Computed values

RPBE//rev-vdW-DF2 gives the splitting of adsorbed SiH into hydrogen and silicon adatoms on the CoSi2(110) face with a mixed cobalt and silicon termination a forward barrier E_a,fwd, referenced to the adsorbed reactant of 0.68 eV.
rev-vdW-DF2 gives RhCl(CO)2* → Rh(CO)2* + Cl* on Rh(211) precovered with 7.5 CH3/nm² (lateral cell area: 1.07 nm²) (remark: this method missed its lab check on clean surfaces' barriers; the layer rearranges into a higher form than its reference, and a lower one may exist; the barrier may be too high, as the path starts above the reactants' lowest state; the saddle has no imaginary mode on a rigid slab) a forward barrier E_a,fwd, referenced to the adsorbed reactant of 0.33 eV.
r²SCAN+rVV10//rev-vdW-DF2 gives the dissociation of RuCl2(CO)3* into RuCl2(CO)2* and CO* on the Ru(0001) surface precovered with CO at 7.9 nm⁻² (lateral cell area: 1.02 nm²) (remark: the same calculation in rev-vdW-DF2 missed its lab check on clean surfaces' barriers) a forward barrier E_a,fwd, referenced to the adsorbed reactant of 0.39 eV, a saddle-point energy with respect to the gaseous reactant of -2.82 eV and a transition-state energy relative to that on the clean surface, both referenced to the gas phase of 2.40 eV.
r²SCAN+rVV10//rev-vdW-DF2 gives the reaction Cu(P(CH3)3)(acac)* → Cu(P(CH3)3)* + acac* on Al-terminated θ-CuAl2(001) precovered with 21.9 Cu per nm² (1.83 nm² cell, acac: acetylacetonate) (remark: the same calculation in rev-vdW-DF2 missed its lab check on clean surfaces' barriers; the surface itself rearranges; a bond is so stretched that an adsorbate may be little more than its pieces; the layer rearranges into a lower form than its reference; an adsorbed state may be short-lived; it may split as it lands; the saddle has no imaginary mode on a rigid slab; counts from the reactant's rearranged layer; the layer is metastable) a forward barrier E_a,fwd, referenced to the adsorbed reactant of 0.35 eV.
optB88-vdW//rev-vdW-DF2 gives the reaction NiCp(NO)* → Ni(Cp)* + NO* on Ni/Si-terminated NiSi(111) precovered with 2.6 Si per nm² (lateral cell area: 1.16 nm²) (remark: the same calculation in rev-vdW-DF2 missed its lab check on clean surfaces' barriers; an adsorbed state may be short-lived) a forward barrier E_a,fwd, referenced to the adsorbed reactant of 0.19 eV.
rev-vdW-DF2 gives the reaction Al(N(CH3)2)3* → Al(N(CH3)2)2* + N(CH3)2* on Al/Cu-terminated η2-CuAl(001) (axes b < c < a) (remark: this method missed its lab check) a forward barrier E_a,fwd, referenced to the adsorbed reactant of 0.92 eV and a saddle-point energy with respect to the gaseous reactant of -2.10 eV.
rev-vdW-DF2 predicts that the elementary step Ir(acac)3* → Ir(CH3C(O)CC(CH3)O)(acac)2* + H* on Ir(111) with 11.2 Al nm⁻² preadsorbed (1.61 nm² cell, acac: acetylacetonate) (remark: this method missed its lab check on clean surfaces' barriers; the surface itself rearranges; the layer rearranges into a higher form than its reference, and a lower one may exist; the search may have missed a lower arrangement of the layer) has a forward barrier E_a,fwd, referenced to the adsorbed reactant of 1.32 eV.
r²SCAN+rVV10//rev-vdW-DF2 gives the elementary step AlHF2* + * → AlHF* + F* on Ni2Al3(10-11) with Al termination (remark: the same calculation in rev-vdW-DF2 missed its lab check) a forward barrier E_a,fwd, referenced to the adsorbed reactant of 0.64 eV and a saddle-point energy with respect to the gaseous reactant of -1.96 eV.
RPBE//rev-vdW-DF2 predicts that C2H2* → CHC* + H* over RuSi(110) in the CsCl structure type, Ru/Si-terminated, carrying 9.3 SiCl/nm² (lateral cell area: 0.97 nm²) (remark: the surface itself rearranges; the layer rearranges into a lower form than its reference; the layer has a lower arrangement that the search missed; the top lies below the separated reactants or products) has a forward barrier E_a,fwd, referenced to the adsorbed reactant of 1.44 eV.
rev-vdW-DF2 gives the reaction Al(CH3)2(Cp)* → Al(CH3)2* + (Cp)* on Al-terminated RuAl(100) (remark: this method missed its lab check; an adsorbate's ring lies on the surface, and has nearly left its metal) a forward barrier E_a,fwd, referenced to the adsorbed reactant of 0.19 eV.
optB88-vdW//rev-vdW-DF2 gives the reaction MoO2(acac)2* → MoO(acac)2* + O* on Mo(110) precovered with 4.6 O per nm² (1.75 nm² cell, acac: acetylacetonate) (remark: the same calculation in rev-vdW-DF2 missed its lab check on clean surfaces' barriers; the barrier may be too high, as the path starts above the reactants' lowest state; the saddle has no imaginary mode on a rigid slab) a forward barrier E_a,fwd, referenced to the adsorbed reactant of 0.51 eV and a saddle-point energy with respect to the gaseous reactant of -4.97 eV.
RPBE//rev-vdW-DF2 gives the elementary step AlFI2* + * → AlI2* + F* on NiAl(100) with Al termination a forward barrier E_a,fwd, referenced to the adsorbed reactant of 0.35 eV and a saddle-point energy with respect to the gaseous reactant of -1.69 eV.
RPBE//rev-vdW-DF2 gives loss of a C atom from CCN* to the Pt(111) surface, leaving CN* + C* a forward barrier E_a,fwd, referenced to the adsorbed reactant of 1.58 eV.
rev-vdW-DF2 gives the dissociation of adsorbed cyclo[CH(CH3)CH2CH2CH2CH2] into adsorbed cyclo[C(CH3)CH2CH2CH2CH2] and adsorbed H on the Si-terminated (210) surface of HfSi (cell axes ordered b < c < a) (remark: this method missed its lab check) a forward barrier E_a,fwd, referenced to the adsorbed reactant of 1.02 eV and a saddle-point energy with respect to the gaseous reactant of 0.36 eV.
rev-vdW-DF2 predicts that the elementary step Zr(CH3)Cl3* → ZrCl3* + CH3* on the Al-terminated D0₂₃-ZrAl3(110) slab (remark: this method missed its lab check; the saddle has no imaginary mode on a rigid slab) has a forward barrier E_a,fwd, referenced to the adsorbed reactant of 0.68 eV.
optB88-vdW//rev-vdW-DF2 predicts that the reaction Mo(cyclo[CCHCHCHCH])* → Mo* + cyclo[CCHCHCHCH]* on Mo/Si-terminated tetragonal MoSi2(110) (remark: the same calculation in rev-vdW-DF2 missed its lab check; DFT didn't follow the whole path) has a forward barrier E_a,fwd, referenced to the adsorbed reactant of 1.92 eV.